DFT results

With mBEEF, we obtain for HfSi2O6 (space group C2/c) a calculated largest gap near E_F of 6.152 eV and a calculated energy gap between occupied and unoccupied states of 6.152 eV.

Calculations on Mn substituting for B (6-fold site) in alpha-B (space group R-3m) (1 in 48) with DFT (PBEsol) yield a calculated largest gap near E_F of 0.388 eV and a calculated energy gap between occupied and unoccupied states of 0.388 eV. Experimentally, undoped B (phase not stated) has a band gap of 1.5 eV (0 K).

With PBE0-1/3, we obtain for PtNiSr3O6 (space group R-3c) a calculated largest gap near E_F of 6.037 eV, a calculated energy gap between occupied and unoccupied states of 6.037 eV and a maximum spin magnetic moment on a single atom of 1.785 Bohr magnetons.

Calculations on Ag substituting for Cu in Cu2PtC6N8H6 (space group P-3m1) (1 in 6) with PBE0-1/3 yield a calculated largest gap near E_F of 5.460 eV and a calculated energy gap between occupied and unoccupied states of 5.460 eV.